At the DFT-r2SCAN level, Pd3Pt2Ni3 in R3m (under 4 GPa) shows a volume per atom of 13.5 Å³ per atom.
At the DFT-r2SCAN level, Mg2Ge3ZnS6 in P2/m (at 3 GPa) shows a volume per atom of 17.7 Å³ per atom.